DFT results

clean TiN(100), O atom (bonded to C and Si, and to Ti of the surface; O-C 1.43 Å, O-Si 1.70 Å, O-surface Ti 2.21 Å) of intact adsorbed Si(OEt)4, 0.86 nm⁻² coverage; PBEsol ΔSCF on r²SCAN+rVV10 geometries (remark: its lab check passed, but had no case like this; the hole is probably overscreened in this small cell); binding energy of the O 1s photoemission line (zero at the Fermi level, calibrated using one measured line) 533.41 eV
bare Rh(111), band of the symmetric C-H stretch of CH3 bonded to Si (3 modes per cell) at the reacting site after the step SiMe3(NMe2) → SiMe3* + NMe2*, 1.0 nm² cell; r²SCAN+rVV10 (remark: such values missed their lab check in r2SCAN+rVV10; the product may have lower forms); intensity-weighted band centre (harmonic) 2976 cm^-1; fundamental frequency in the Morse oscillator model 2845 cm^-1; harmonic band position after H → D exchange 2136 cm^-1
a-InGaZnO (In:Ga:Zn = 2:1:3), O atom (bonded to 4 Zn at 1.99 to 2.03 Å), melt-quench model no. 6, without defects; r2SCAN (remark: such values missed their lab check; a learned potential made the glass); ¹⁷O QCC (C_Q) -2.91 MHz; quadrupole asymmetry parameter η 0.72
amorphous In-Zn oxide (In:Zn = 1:1), O atom (bonded to 3 In and 1 Zn; 3.99 Å from the defect) at interstitial H (charge +1; as a hydroxyl; nearest metals In at 2.6 Å, Zn at 2.6 Å, In at 2.6 Å, In at 2.7 Å and In at 3.2 Å); LAK on r²SCAN geometries (remark: such values missed their lab check; a learned potential made the glass); ¹⁷O QCC (C_Q) 2.15 MHz
isolated In atom on the clean (10-10) surface of wurtzite-phase ZnO; r²SCAN+rVV10 (remark: this method missed its lab check on barriers; may depend on the cell and k-mesh); adatom migration barrier for hopping in the most favourable direction 0.267 eV; ΔE_hop, second easiest direction 1.219 eV
reaction Ni(CH2CHCH2)* → Ni* + CH2CHCH2* on Si-terminated NiSi2(111) precovered with 15.6 Ni per nm², lateral cell area: 1.15 nm²; rev-vdW-DF2 (remark: this method missed its lab check on clean surfaces' barriers; the saddle has no imaginary mode on a rigid slab; DFT didn't follow the whole path; the clean surface's value is doubtful; it binds differently on the clean surface); transition-state destabilization relative to the clean surface, both energies referenced to the gas (positive = less stable) 1.04 eV
transition state of the ligand-exchange reaction RhCl3 + SiH3N(CH3)2 → Rh(N(CH3)2)Cl2 + SiH3Cl in the gas phase, singlet pathway; ωB97X-D3(BJ); imaginary frequency ν‡ (absolute value) 150 cm^-1; length of the additional Rh-C bond between the two reactants 2.40 Å; Mayer bond order of the additional Rh–C bond between the two reactants 0.17; length of the additional Rh-H bond between the two reactants 2.03 Å; Mayer bond order of the additional Rh–H bond between the two reactants 0.18; sum of Hirshfeld charges on the atoms of the first reactant -0.22 e
wurtzite GaN (P63mc), interstitial Mo, charge +3, spin 3/2, about Cs symmetry, nucleus: N with 3 Ga at 1.95 to 1.98 Å and 1 Mo at 2.04 Å, 2.04 Å from the atom with the most spin; PBEsol on HSE06 geometries; isotropic part of the nitrogen-14 hyperfine tensor 0.12 MHz; dipolar hyperfine coupling T of ¹⁴N (A∥ = A_iso + 2T) -1.58 MHz; ¹⁴N nuclear quadrupole coupling constant -1.13 MHz; atomic spin population (Voronoi partitioning) 0.203 electrons